Within HSE, TiCr₃N₄ (space group Pm3̄m) (remark: not the ground state) is found to have a V/N of 9 Å³ per atom.
Zn₂SnTe₂Se₂ (space group P2) (under 6 GPa pressure) was studied in r²SCAN, where its longest Se bond length in the first coordination shell equals 2.543 Å and its relative change in volume ΔV/V_0 equals -11.31 %.
RuNiGaAl (space group Pmmm) was studied in GGA-PBEsol, where its intrinsic resistivity at 300 K equals 7 μΩ-cm.
Within r²SCAN, Pb₄Mg₂S₃Se₃ (space group C2/m) is found to have a mean bond length between the Mg site and its 6 nearest neighbours of 2.794 Å.
BaTa2O6 (space group P-31m) (+1.5% biaxial strain in the (11-20) plane) was studied in mBJ, where its calculated minimum direct band gap equals 5.901 eV. In the lab, unstrained BaTa2O6 (tetragonal, P4/mbm) shows a band gap of 3.8 eV.
VAu₄ (space group C2/m) was studied in r²SCAN, where its lattice parameter a equals 9.203 Å, its b equals 3.993 Å, its unit-cell parameter c equals 6.515 Å, its calculated density equals 16.38 g/cc, its average nearest-neighbor distance equals 2.832 Å and its angle between the a and c axes of the conventional cell equals 134.7 deg.
La₂CdCu (space group P4/mmm) was studied in PET-OMat-S (machine-learned potential), where its ΔH_f equals -0.2 eV atom⁻¹.
Hf2PtS6 (space group P-3m1) (-2% uniaxial strain along [11-20]) was studied in HSE06+D3, where its calculated electronic band gap equals 1.5 eV.
CaLa2Se4 (space group Fd-3m) (on the lattice of SrLa2Se4) was studied in GGA-PBEsol, where its ε(0) equals 14.
Within SevenNet-0 (machine-learned potential), Ba₃HgN₂O (space group P4/mmm) is found to have a B_0 of 51 GPa.
Mg4TeSe3 (space group Pm-3m) was studied in DD-PBE0, where its calculated electronic band gap equals 2.0 eV.
ScZr₅ (space group P6̄2m) was studied in HSE, where its V/N equals 24 Å³ per atom.
LiAuH2 (space group R-3m) (-2% uniaxial strain along [11-20]) was studied in HSE, where its lowest zone-center optical phonon frequency (negative if imaginary) equals 214.2 1/cm.
Within GFN1-xTB (tight binding), PbGe7 (space group I-42m) is found to have a second-order elastic constant C33 of 93.23 GPa, a second-order elastic constant C44 of 34.31 GPa, a ν_VRH of 0.308, a longitudinal acoustic velocity (polycrystalline average) of 4.256 km s⁻¹, a shear sound speed (polycrystalline) of 2.240 km s⁻¹ and a θ_D from elastic constants of 251.5 K.
Within mBEEF, Ta₂Mo₃Ni (space group R3̄m) is found to have a calculated electronic band gap of 0.0 eV.
Within HSE, Ru₂Cu (space group R32) is found to have an electronic density of states near the Fermi level (within about 0.2 eV) of 0.903 states/eV per atom.
Ti₂Pt₂GeSi (space group P4̄m2) was studied in mTASK, where its harmonic average of the effective mass of holes over crystal directions equals 0.612 m_e.
Within r²SCAN, cobalt arsenic sulfide (CoAsS) (space group P2₁3) (remark: without LO-TO splitting) is found to have a top zone-centre optical mode of 401 1/cm.
Cu₂ZnCl₄ (space group P4̄2m) was studied in DFT-LDA, where its ΔH_f equals -0.9 eV atom⁻¹.
Within HSE, CrMoNi₈ (space group P4/m) is found to have a V/N of 11 Å³ per atom.
hafnium germanate (HfGeO₄) (space group Cmmm) (biaxial ε_∥ = +1%, (001) plane) was studied in DD-r²SCANH, where its calculated minimum direct band gap equals 4.150 eV.
Al₃Ni₂ (space group Immm) (biaxial ε_∥ = -1%, (100) plane) was studied in HSE (remark: doubtful: it relaxed to a cell whose proportions differ from the given one's by over 8%), where its electronic density of states near the Fermi level (within about 0.2 eV) equals 0.269 states/eV per atom, its strain energy E_s equals 1.153 meV atom⁻¹ and its average in-plane normal stress (+ tensile, − compressive) equals -1.659 GPa.
Within HSE06+D3(BJ), SbSe₂ (space group C2/m) is found to have a ΔH_f of -0.2 eV atom⁻¹.
ZrRuZn (space group P-62m) was studied in HSE12, where its electronic density of states near the Fermi level (within about 0.2 eV) equals 0.548 states/eV per atom.
BaRh₆Si₄ (space group P6̄m2) was studied in r²SCAN+SOC, where its V/N equals 15 Å³ per atom.
Hf2Ti4CN3 (space group C2) was studied in GGA-PBEsol, where its calculated electronic band gap equals 0.0 eV.
Within r²SCAN, TaPtAl (space group F4̄3m) (remark: without LO-TO splitting) is found to have a top zone-centre optical mode of 290 1/cm.
Within HSE, GeSi3C3Sn (space group Pm) is found to have a V/N of 14 Å³ per atom.
Within HSE, NaAg2ScCl6 (space group R3) is found to have a ΔH_f of -1.6 eV atom⁻¹.
Within GGA-PBEsol, GaAlNAs (space group P2221) (-2% biaxial strain in the (010) plane) is found to have an intrinsic resistivity at 300 K of 50 μΩ-cm.
Cs₂RhF₅ (space group P4/mmm) was studied in r²SCAN (remark: doubtful), where its harmonic average of the effective mass of holes over crystal directions equals 8.886 m_e.
SnSi3O8 (space group Immm) was studied in r²SCAN, where its ΔH_f equals -2.5 eV atom⁻¹.